First-principles data

- rhombohedral MgCd<sub>4</sub>S<sub>2</sub>Te<sub>3</sub> in R3m, (11-20) facet, film thickness 8.8 Å: GGA-PBEsol surface energy 0.26 J/m2
- monoclinic In<sub>3</sub>GaAl<sub>2</sub>N<sub>6</sub> in C2, (100) facet, film thickness 9.9 Å: r²SCAN surface energy 1.90 J/m2
- rhombohedral Ti<sub>3</sub>NbC<sub>2</sub>N<sub>2</sub> in R3m, (11-20) facet, film thickness 7.6 Å: PET-MAD-S 1.6 (machine-learned potential) surface energy 3.31 J/m2
- rhombohedral Ga<sub>3</sub>Al<sub>2</sub>P<sub>4</sub>Sb in R3m, (11-20) facet, film thickness 7.9 Å: HISS (remark: doubtful: it includes the strain energy of another functional's geometry) surface energy 0.80 J/m2
- cubic GaAlGe in F-43m, (110) facet, film thickness 6.6 Å: LDA (remark: doubtful: it includes the strain energy of another functional's geometry) surface energy 0.83 J/m2
- monoclinic Ca<sub>3</sub>Pd<sub>4</sub>Sn<sub>2</sub> in C2/m, (010) facet, film thickness 4.5 Å: vdW-DF2 (remark: doubtful: it includes the strain energy of another functional's geometry) surface energy 0.64 J/m2
- CaYPt4Sn2 in P-6m2, (11-20) surface, 9.0 Å film: HISS (remark: doubtful: it includes the strain energy of another functional's geometry) surface energy 1.28 J/m2
- SrRuIrSi2 in I-4m2, (100) surface, 8.3 Å film: LDA (remark: doubtful: it includes the strain energy of another functional's geometry) surface energy 2.04 J/m2
- tetragonal Ti<sub>2</sub>VFe in P4/mmm, (110) facet, film thickness 6.2 Å: r²SCAN (remark: doubtful) surface energy 2.00 J/m2
- tetragonal Ti<sub>2</sub>Co<sub>2</sub>Pd in P4/mbm, (100) facet, film thickness 6.7 Å: BEEF-vdW (remark: doubtful: it includes the strain energy of another functional's geometry) surface energy 2.09 J/m2
- tetragonal HfCu<sub>2</sub> in I4/mmm, (110) facet, film thickness 4.6 Å: r²SCAN surface energy 1.59 J/m2
- Pd7Cu4In in P-1, (001) surface, 6.6 Å film: SevenNet-0 (machine-learned potential) surface energy 1.49 J/m2